First-principles data

formula & system & functional & remark & result \\
\hline
NH2/Ir(211) precovered with hfac at a density of 1.6 nm⁻² & 1.82 nm² cell, hfac: hexafluoroacetylacetonate & optB88-vdW//rev-vdW-DF2 & the same calculation in rev-vdW-DF2 missed its lab check on clean surfaces & energy of formation from NH3(g) and H2(g) -1.38 eV \\
SiHI2 adsorbate on Si-terminated Mo3Si(110) bearing 7.4 Br atoms nm⁻² & 1.35 nm² cell & RPBE//rev-vdW-DF2 & the same calculation in rev-vdW-DF2 missed its lab check on clean surfaces; the layer rearranges into a higher form than its reference, and a lower one may exist; an adsorbed state may be short-lived & formation energy w.r.t. HI(g) + SiH4(g) + H2(g) 0.88 eV; shift in adsorption energy vs. the clean surface (positive if weaker) 2.98 eV \\
N_Si defect near the polar-face SiO2/4H-SiC interface & 0.6 Å into the 4H-SiC from interface 2, the C face, (000-1), of 4H-SiC against SiO2, at a site bonded to 4 C, Fermi level at the VBM of 4H-SiC, against N2 molecules and Si & HISS & one site in one model; includes a wider rearrangement of the stack; not checked against measurements & ΔE_f, charge state +3 2.43 eV; ΔE_f, charge state +1 0.67 eV; ΔE_f, charge state 0 2.70 eV; ΔE_f, charge state -1 5.77 eV; ΔE_f, charge state -2 10.42 eV; ΔE_f, charge state -3 14.93 eV \\
N adatom on Rh(100) & - & r2SCAN+rVV10//rev-vdW-DF2 & the same calculation in rev-vdW-DF2 missed its lab check & energy of formation from NH3(g) and H2(g) 0.29 eV \\
adsorbed Al(N(CH3)2)3Cl on the Al–Ru-terminated (110) surface of RuAl & - & RPBE//rev-vdW-DF2 & the same calculation in rev-vdW-DF2 missed its lab check & formation energy relative to Al(s), CH4(g), NH3(g), HCl(g) and H2(g) 5.31 eV \\
CH2CCHNCH* on Al/Cu-terminated θ-CuAl2(101) & - & r2SCAN+rVV10//rev-vdW-DF2 & the same calculation in rev-vdW-DF2 missed its lab check & formation energy w.r.t. CH4(g) + NH3(g) + H2(g) 6.06 eV \\
BH2 adsorbed on Ru(0001) precovered with 23.6 B per nm² & 1.02 nm² cell & RPBE//rev-vdW-DF2 & the same calculation in rev-vdW-DF2 missed its lab check on clean surfaces; the layer has a lower arrangement that the search missed; the search may have missed a lower arrangement of the layer & energy of formation from BH3(g) and H2(g) -1.48 eV; shift in adsorption energy vs. the clean surface (positive if weaker) 0.30 eV \\